| Formula | System | Method | Remark | Result |
|---|---|---|---|---|
| non-crystalline In2O3 | O atom (bonded to 4 In; 3.83 Å from the defect) at interstitial H (charge +1; as a hydroxyl; nearest metals In at 2.4 Å, In at 2.7 Å, In at 2.8 Å, In at 2.9 Å and In at 3.7 Å) | r2SCAN | such values missed their lab check; a learned potential made the glass | quadrupole coupling C_Q of ¹⁷O 2.04 MHz; field-gradient asymmetry η 0.29 |
| CO2 at the mono-Cl-terminated Si(111) surface, one Cl per topmost Si | coverage 0.87 per nm², intact | r2SCAN+rVV10 | - | net Bader charge on the adsorbate -0.01 e; vacuum level shift on adsorption 0.01 eV |